* amorphous Si3N4 with 4.3 NH2 and 4.3 NH per nm², surface N atom (bonded to H and Si, and to Hf of the adsorbate; 0.8 Å below the adsorbate-free surface's top heavy atom) beside the adsorbed product of the step N-H* + Hf(NMe2)4 → N-Hf(NMe2)3* + HNMe2, coverage 0.86 per nm²: r2SCAN on r2SCAN+rVV10 geometries (remark: one small patch, and a learned potential made the glass; the surface is metastable, as it has a lower form; the product may have lower forms) ground-state Bader charge of N -1.77 e, Bader charge of N with the core hole (hole charge included) -1.47 e
* pristine iridium (111) substrate, N atom (bonded to 2 C and Zr; one of 2 alike) of intact adsorbed Zr(NMe2)4, coverage 0.98 per nm²: r2SCAN on r2SCAN+rVV10 geometries ground-state Bader charge of N -1.28 e, Bader charge of N with the core hole (hole charge included) -1.19 e, increase in the adsorbate's Bader electron population with the core hole (an overestimate of the charge transfer) 0.61
* (0001) face of wurtzite-structure ZnO after hydroxylation, carrying 5.6 OH bridges per nm², N atom (in C6H18N3Zr; bonded to 2 C and Zr, and to Zn of the surface; one of 2 alike) of the adsorbed product of the step O-H* + Zr(NMe2)4 → O-Zr(NMe2)3* + HNMe2, coverage 0.92 per nm²: r2SCAN on r2SCAN+rVV10 geometries (remark: the slab has an unscreened polarization field; the product may have lower forms) ground-state Bader charge of N -1.21 e, Bader charge of N with the core hole (hole charge included) -1.19 e, increase in the adsorbate's Bader electron population with the core hole (an overestimate of the charge transfer) 0.24, range of initial-state N 1s core-level shifts among like atoms (max − min) 0.30 eV
* indium gallium zinc oxide [P2/m, no. 10], substitutional nitrogen impurity at the oxygen site adjacent to a substitutional silicon impurity at the gallium site, Ga and Zn ordered in rows, charge +2, on the O site with 2 Ga at 1.90 Å and 2 Zn at 1.99 to 2.34 Å, atom: N with 1 O at 1.59 Å, 1 Si at 1.74 Å, 1 Ga at 2.01 Å and 1 Zn at 2.06 Å, part of the defect: DFT-r2SCAN ground-state Bader charge of N -1.15 e
* α-cristobalite SiO2(101) surface with 4.9 single silanol groups per nm², N atom (in a molecule with no bond to the surface; bonded to 2 C and Sn; accepting an H bond from O; one of 3 alike) of intact adsorbed Sn(NMe2)4, coverage 0.61 per nm²: r2SCAN on r2SCAN+rVV10 geometries ground-state Bader charge of N -1.25 e, Bader charge of N with the core hole (hole charge included) -1.19 e, increase in the adsorbate's Bader electron population with the core hole (an overestimate of the charge transfer) 0.10, range of initial-state N 1s core-level shifts among like atoms (max − min) 0.13 eV
* wurtzite aluminium nitride [P63mc, no. 186], substitutional rhenium impurity at the aluminum site, charge 0: DFT-r2SCAN average Bader charge of 3 N atoms 2.0 Å from the defect center -2.09 e, Bader charge on a single N atom at 2.2 Å from the defect centre -2.15 e, Bader charge on a single N atom at 2.6 Å from the defect centre -2.36 e, average Bader charge of 3 Al atoms 2.8 Å from the defect center 2.40 e, average Bader charge of 6 Al atoms 3.2 Å from the defect center 2.40 e, Bader charge on a single Al atom at 3.4 Å from the defect centre 2.40 e
* sinoite (disilicon dinitride oxide), hydrogen in an interstitial position, charge +1: DFT-r2SCAN Bader charge on a single N atom at 1.0 Å from the defect centre -2.04 e, average Bader charge of 2 Si atoms 2.2 Å from the defect center 3.12 e, Bader charge on a single Si atom at 2.3 Å from the defect centre 3.12 e, Bader charge on a single O atom at 2.4 Å from the defect centre -1.64 e, Bader charge on a single O atom at 2.5 Å from the defect centre -1.64 e, Bader charge on a single O atom at 2.7 Å from the defect centre -1.64 e
* clean Si(100)-p(2×2) with buckled dimers, N atom (in C4H13N2Si; bonded to 2 C and Si, and to Si of the surface) of reacted SiH(NMe2)3 (split into C4H13N2Si (on Si) and C2H6N (on Si)), coverage 0.85 per nm²: r2SCAN on r2SCAN+rVV10 geometries (remark: other products may be lower) ground-state Bader charge of N -1.59 e, Bader charge of N with the core hole (hole charge included) -1.39 e, increase in the adsorbate's Bader electron population with the core hole (an overestimate of the charge transfer) 0.35